Computed values

## orthorhombic Ga₂Ge₂Se₅ in Pna2₁
r2SCAN meta-GGA results
r2SCAN phonon thermal conductivity in the a direction at room temperature from Boltzmann transport theory: 2.58 W m⁻¹ K⁻¹
BTE-calculated b-direction phonon thermal conductivity κ_ph at room temperature in r2SCAN: 2.09 W m⁻¹ K⁻¹
r2SCAN BTE lattice thermal conductivity along c at room temperature: 1.53 W m⁻¹ K⁻¹
Λ_50 at room temperature (phonon BTE, r2SCAN): 63.5 nm
isotopically pure average lattice thermal conductivity at room temperature (r2SCAN, BTE): 2.11 W m⁻¹ K⁻¹
four-phonon contribution to the total scattering rate of heat-carrying phonons at room temperature (BTE, r2SCAN): 6.5 %

## orthorhombic CaRhAs₂ in Pnma
r²SCAN+rVV10 results
density: 6.11 g/cm^3
energy relative to the most stable decomposition products: 52 meV atom⁻¹
atomization energy per atom: 4.43 eV per atom
density of states at the Fermi level: 0.45 per eV per atom

## monoclinic Zr₆Co₂N(104̄) slab in P2₁/c, spin polarisation off
r2SCAN meta-GGA results
surface energy σ: 1.86 J/m^2

## perovskite yttrium orthochromite
HSE06 hybrid DFT results
highest Γ-point phonon frequency without LO–TO splitting (HSE06): 718 cm⁻¹
HSE06 integrated intensity of the strongest infrared band: 668 km/mol per formula unit
volume-normalized sum of all IR mode intensities calculated with HSE06: 83.05 km/mol per Å³
relative contribution of the most intense peak to the total infrared intensity at the HSE06 level: 15 %

## cubic ordered CaTe₀.₂₅S₀.₇₅ in Pm3̄m
HSE06 hybrid DFT results
net magnetization: 0.00 μB/atom

## orthorhombic Pd₈InBi₂ in Immm
r2SCAN meta-GGA results
cell volume per atom: 17.7 Å3/atom

## ZrSnO4 in Cmmm
HSEsol results
formation energy: -2.69 eV per atom

## orthorhombic LaBiSb in Cmce
r²SCAN+rVV10 results
modulus of elasticity in shear: 28 GPa
Young's modulus: 73 GPa

## tetragonal Cu₂InBSe₄ in I4̄
HSE06 hybrid DFT results
calculated band gap E_g: 1.72 eV

## cubic MnPd₂As(211) slab in Fm3̄m
r2SCAN meta-GGA results
surface energy σ: 0.91 J/m^2

## Y2RuGe2 in C2/m
DFT-LDA results
net magnetization: 0.00 μB/atom

## tetragonal ordered Mg₀.₅Hg₀.₅S in P4̄m2
r²SCAN+rVV10 results
incompressibility: 61 GPa

## triclinic K₂GeSi₆O₁₅ in P1̄
r2SCAN meta-GGA results
net magnetization: 0.00 μB/atom

## cubic Zr₆CdTl in Fm3̄m
r2SCAN meta-GGA results
formation energy: -0.13 eV per atom

## cubic stannic selenide(100) slab in Pa3̄
r2SCAN meta-GGA results
surface energy σ: 0.09 J/m^2

## trigonal ditantalum carbide(112̄1) slab in P3̄1m
r2SCAN meta-GGA results
E_vac − E_F: 4.51 eV

## tetragonal Ho₄As₃S in I4/mmm
r²SCAN, harmonic results
lowest zone-centre optical mode frequency calculated with r2SCAN (negative if imaginary): 80 cm⁻¹
highest Γ-point phonon frequency without LO-TO splitting (r2SCAN): 245 cm⁻¹
lowest wavenumber of the cell-doubling phonons calculated with r2SCAN (negative if imaginary): 58 cm⁻¹
r2SCAN most negative phonon frequency (0 if no imaginary modes): 0 cm⁻¹
ω_max (r2SCAN): 248 cm⁻¹
mode-averaged phonon frequency ω_avg from the r2SCAN meta-GGA: 148 cm⁻¹

## monoclinic NiPtSi₂ in P2₁/m
r2SCAN meta-GGA results
incompressibility: 188 GPa

## tetragonal CuCd₂AlS₄ in I4̄
a fit to the RPA's screening (on r²SCAN's bands) results
inverse screening length: 1.26 Å⁻¹

## monoclinic (C₅H₆N₅)₂Cl₂·H₂O in P2/c, wavelength: 589
HSE06 with independent particles, at long wavelengths results
static refractive index (HSE06, independent-particle approximation): 1.74
Δn(ω→0) (IPA on HSE06 bands): 0.252

## MnFeAl in P4/nmm
r2SCAN meta-GGA results
incompressibility: 108 GPa

## hexagonal ordered Mo₂Ga₀.₅Al₀.₅C in P6̄m2
r²SCAN, Reuss's bound at 300 K results
B_R (300 K, r2SCAN): 194.0 GPa

## orthorhombic MgSiSbP in I2₁2₁2₁
r2SCAN meta-GGA results
lattice contribution to the thermal conductivity at room temperature, maximized over direction (Boltzmann equation, r2SCAN functional): 11.12 W m⁻¹ K⁻¹

## Cd4ZnTe5 in R3m
r2SCAN meta-GGA results
cell volume per atom: 33.9 Å3/atom